DFT results

At the r2SCAN+rVV10 with HSE06 band edges level, Fm-3m KCl(110) on I-42d CuInTe2(110), fit 2 shows a valence offset (film less substrate) of -3.84 eV and a conduction offset (film less substrate) of 1.92 eV.
According to r2SCAN+rVV10 with HSE06 band edges, a Fm-3m SrS (100)/F-43m CdSe (100) stack has a valence offset (film less substrate) of -0.689 eV and a conduction offset (film less substrate) of 1.34 eV.
At the r2SCAN+rVV10 with HSE06 band edges level, a Pnma GeS (100)/R-3m RbSmO2 (10-11) stack, lattice match 2 (remark: 4f levels left out) shows a valence offset (film less substrate) of 1.71 eV and a conduction offset (film less substrate) of -1.48 eV.
At the r2SCAN+rVV10 with HSE06 band edges level, a Pnnm RuP2 (101)/C2/c Ba2ZnO3 (001) stack shows a valence offset (film less substrate) of 2.19 eV and a conduction offset (film less substrate) of -1.23 eV.
At the r2SCAN+rVV10 with HSE06 band edges level, F-43m InAs(110) on Fm-3m MgO(100), fit 2 shows a valence offset (film less substrate) of 1.36 eV and a conduction offset (film less substrate) of -5.04 eV.
At the r2SCAN+rVV10 with HSE06 band edges level, a C2/m Gd3BiO3 (100)/Pm-3m BaSnO3 (100) stack, lattice match 2 (remark: 4f levels left out) shows a valence offset (film less substrate) of 4.00 eV and a conduction offset (film less substrate) of 2.04 eV.
At the r2SCAN+rVV10 with HSE06 band edges level, a F-43m SiGe (110)/Pnnm RuP2 (010) stack shows a valence offset (film less substrate) of 0.435 eV and a conduction offset (film less substrate) of 0.397 eV.
According to r2SCAN+rVV10 with HSE06 band edges, a P-4m2 HgCdTe2 (100) [zincblende (110)]/Cc Cu2GeSe3 (010) stack has a valence offset (film less substrate) of -0.240 eV and a conduction offset (film less substrate) of -0.291 eV.
At the r2SCAN+rVV10 with HSE06 band edges level, a F-43m GaP (110)/Pm-3m LaAlO3 (110) stack, lattice match 2 shows a valence offset (film less substrate) of 3.20 eV and a conduction offset (film less substrate) of 0.544 eV.
According to r2SCAN+rVV10 with HSE06 band edges, a P-3m1 SrZn2P2 (10-11)/I-42d CuInS2 (101) stack has a valence offset (film less substrate) of 0.935 eV and a conduction offset (film less substrate) of 1.19 eV.
According to r2SCAN+rVV10 with HSE06 band edges, R-3m NaHoS2(0001) on I-42d CuInS2(101) (remark: 4f levels left out) has a valence offset (film less substrate) of 1.16 eV and a conduction offset (film less substrate) of 3.09 eV.
According to r2SCAN+rVV10 with HSE06 band edges, a P6_3/mmc BaNiO3 (10-10)/I4/mmm KAgO (101) stack has a valence offset (film less substrate) of -1.09 eV and a conduction offset (film less substrate) of -0.851 eV.